Simulation summary

Q: What does PBEsol on r²SCAN geometries give for W substituted at the Ta position in non-crystalline Ta39Al14N47 (mean value over the sites sampled) (remark: not checked against measurements; a learned potential made the glass; sites were chosen for an easy hop of the host's atom)?
A: The binding energy with an adjacent tantalum vacancy, positive when binding is favorable is -0.06 eV, the activation barrier for a jump into an adjacent vacant Ta site is 1.58 eV and the activation energy of the vacancy hop relative to that of Ta itself (difference in barriers minus vacancy binding) is 0.13 eV.

Q: What does PBEsol on r²SCAN geometries give for In on Ta's site in amorphous Ta50Si20N30 (mean over sites) (remark: not checked against measurements; a learned potential made the glass; sites were chosen for an easy hop of the host's atom)?
A: The binding energy with an adjacent tantalum vacancy, positive when binding is favorable is 0.52 eV.